Calculated properties

1. bare Ge(100), with buckled dimers (p(2×2)), surface Ge atom (bonded to 3 Ge, and to B of the adsorbate; 0.4 Å below the adsorbate-free surface's top heavy atom) beside reacted BCl3 (split into BCl2 (on Ge) and Cl (on Ge)), coverage 0.78 per nm²: r2SCAN+rVV10 (remark: other products may be lower) minimum Ge–Ge bond length 2.45 angstrom, longest Ge–Ge bond length 2.52 angstrom, r(Ge_surf–B_ads) 2.05 angstrom